According to MACE-MPA-0 (machine-learned potential), Al2Ge2O7 in No. 227 has a bulk modulus of 217 GPa.

According to r2SCAN meta-GGA, Fe2CoAl in F-43m has an average DOS within approximately ±0.2 eV of the Fermi level of 0.787 states/eV per atom, an average vF of 3.527 10⁵ m/s, a spin polarization near EF of -55.25 % and a largest atomic spin magnetic moment of 2.768 μB.

According to MACE-MPA-0 (machine-learned potential), a neutral vacant cesium site in CsGdMnSe3 in No. 63 (36-atom cell, chemical potentials of the pure elements) (remark: not the ground state) has an E_f of 2.44 eV.

According to HSE06 hybrid DFT, the ordered Cd0.8Hg0.2Se0.2Te0.8 (010) surface in No. 8 (4.5 Å thin film) has an electron affinity of 3.29 eV.

According to DFT-LDA, NbWNi2Ge2 in No. 31 has an average DOS within approximately ±0.4 eV of the Fermi level of 0.515 states/eV per atom.

According to r2SCAN meta-GGA, the La2Pd2Ge (100) surface in No. 127 (11.3 Å thin film) has an average nearest-neighbour interatomic distance of 2.803 angstrom, a film thickness measured between the outermost atomic centers of 10.06 angstrom and a shortest interatomic distance d_min of 2.619 angstrom.

At the PBEsol+DMFT level, the (001) surface of Mo4AlS8 in I-4m2 (9.7 Å film) shows a theoretical band gap of 0.00 eV.

According to GGA-PBEsol, the MgZrCo (001) surface in No. 63 (11.9 Å thin film) has an average DOS within approximately ±0.2 eV of the Fermi level of 0.866 states/eV per atom.

According to GGA-PBEsol, a neutral Ca-on-Pt antisite (12-fold site) in CaPt5Sb in P-1 (42-atom cell, from the pure elements) has an E_f of -2.08 eV.

At the PET-OMAD-S (machine-learned potential) level, Ta2CN in No. 187 shows a V/N of 11.0 Å³ per atom.

At the GGA-PBEsol level, Ta8Nb5 in No. 2 shows a V/N of 17.6 Å³ per atom.

According to BEEF-vdW, a substitutional silicon impurity at the gallium site (next to 7 Ga, 6 Ni and 1 Sc) in ScNi5Ga7 in No. 44 (doped with 14.3% silicon) (remark: doubtful: the average over energy may be far from the value at the Fermi level itself, and can even change the other way) has an average DOS within approximately ±0.4 eV of the Fermi level of 0.468 states/eV per atom.